Calculated properties

At the HSE06 on r²SCAN geometries level, a Ga atom (bonded to 4 O at 1.81 to 1.87 Å) (the lower in coupling of 2 such) in amorphous In-Ga-Zn oxide (In:Ga:Zn = 2:2:1) (defect-free, quenched sample 3) (remark: such values missed their lab check; a learned potential made the glass) shows a ⁷¹Ga C_Q of -16.8 MHz.
According to r²SCAN, a Ga atom (bonded to 4 O; 2.46 Å from the defect) at interstitial H (charge -1; as a hydroxyl; nearest metals Ga at 2.4 Å, Ga at 2.4 Å, Ga at 2.5 Å, In at 2.7 Å and In at 2.9 Å) in amorphous In-Ga-Zn oxide (In:Ga:Zn = 1:4:1) (remark: such values missed their lab check; a learned potential made the glass; metals trap two of the electrons, and in HSE06 such forms are almost never as stable as charge +1; includes a lasting rearrangement of the glass; the sign means little, as η is near 1) has a ⁷¹Ga C_Q of 14.6 MHz and an electric-field-gradient (EFG) asymmetry η of 0.98.